Task: estimate the DFT (r2SCAN) result for HfRhIrPt in Pmmm.
Answer: platinum 5d occupation number per atom 8.8 and E_F-referenced center of mass of the occupied Pt 5d partial DOS -3.99 eV

Q: What does DFT (r2SCAN) give for RbPd2F5 in Imma?
A: The a-axis hole mass m_h,a is 0.46 m₀, the m*_h,∥c is 12 m₀ and the b-axis hole effective mass is 18 m₀.

Q: What does r²SCAN+rVV10 give for C24H24MnN6O10 in P-1?
A: The d_NN(H–O) is 0.98 Å, the d_NN(N–H) is 1.02 Å, the d_NN(H–C) is 1.08 Å, the d_NN(C–O) is 1.23 Å, the d_NN(N–O) is 1.24 Å and the d_NN(N–C) is 1.34 Å.

Q: What does DFT (r2SCAN) give for HoPdGe in Pmmn?
A: The d_NN(Pd–Ge) is 2.53 Å, the d_NN(Ho–Pd) is 2.92 Å and the d_NN(Ho–Ge) is 2.98 Å.

Task: estimate the DFT (r2SCAN) result for Mg4Ag2In in R-3m.
Answer: formation energy per atom -0.1 eV atom⁻¹

Q: What does DFT (r2SCAN) give for La3CuZn3 in Imm2?
A: The Fermi-level DOS projected onto La 5d orbitals (per eV per La atom) is 1.34, the Fermi-level DOS projected onto La 4f orbitals (per eV per La atom) is 0.15, the Fermi-level DOS projected onto Cu 3d orbitals (per eV per Cu atom) is 0.085 and the Fermi-level DOS projected onto Zn 3d orbitals (per eV per Zn atom) is 0.012.

Task: estimate the DFT (r2SCAN) result for ScAgGe in Pnma.
Answer: main component V_zz of the EFG tensor at Ge 8.12 ×10²¹ V/m², EFG asymmetry parameter η at the Ge site 0.19, magnitude of C_Q(Ge) 38.5 MHz and highest zero-field quadrupole resonance frequency of the Ge nuclei 6.39 MHz

Q: What does DFT (r2SCAN) give for Sr3Au2Sn3 in Cmcm?
A: The maximum ρλ over the transport axes is 44.1 ×10⁻¹⁶ Ω m².

Task: estimate the DFT (r2SCAN) result for LaNi3Ga in Imma.
Answer: first-neighbor distance r(Ni–Ni) 2.37 Å, d_NN(Ni–Ga) 2.38 Å and d_NN(La–Ni) 3.04 Å

Q: What does r²SCAN+U give for Ag3CoCl2F6 in P-1?
A: The effective mass m_n* for electrons 5° away from [1−11] is 1.4 m₀, the effective mass m_n* for electrons 5° away from [1−1−1] is 8.6 m₀ and the effective mass m_n* for electrons 26° away from [11−1] is 14 m₀.

Q: What does DFT (r2SCAN) give for Nb2PtAu in Cmmm?
A: The electronic density of states at the Fermi level N(E_F) is 0.54 per eV per atom.

Task: estimate the DFT (r2SCAN) result for TaNiRhCu in I-4m2.
Answer: Re(ε) at 633 nm 12 and ε″(633 nm) 25